Q: What does r2SCAN+rVV10 give for an isolated slab with 6 metal-atom layers built from bulk ferroelectric Pca21 ZrO2 in the (001) orientation (polar axis c, 1×2 cell, with 2 × (OH⁻ added on the positive face and H⁺ added on the negative face), doped with 2 Sc for Zr and 1 O vacancy per 53 Å² cell, dopants in the outermost cation layer at the polarization's positive face) (remark: not checked against measurements; includes a lasting rearrangement of the host)?
A: The solution energy (taking up bixbyite Sc2O3 and giving off monoclinic ZrO2) is 0.037 eV per Sc.

Q: What does r2SCAN on r2SCAN+rVV10 geometries give for a free-standing (-111) film of 6 cation layers cut from monoclinic (P21/c) HfO2 (bare, doped with 2 Sc for Hf and 1 O vacancy per 44 Å² cell, dopants in the second cation layer) (remark: not checked against measurements; includes a move of the O vacancy to the surface)?
A: The solution energy (taking up bixbyite Sc2O3 and giving off monoclinic HfO2) is 0.451 eV per Sc and the change on doping in the vacuum-level step (face near the dopants minus far face) is -0.73 eV.

Task: estimate the PBEsol on r2SCAN+rVV10 geometries result for a vacuum-separated Hf0.5Zr0.5O2 (-111) slab containing 6 cation layers and constructed from the monoclinic structure (space group P21/c) (Hf and Zr in alternate planes, bare, doped with 2 Sc for Hf and 1 O vacancy per 44 Å² cell, dopants in the outermost cation layer) (remark: not checked against measurements).
Answer: solution energy (taking up bixbyite Sc2O3 and giving off monoclinic HfO2) 0.066 eV per Sc and change on doping in the vacuum-level step (face near the dopants minus far face) -0.78 eV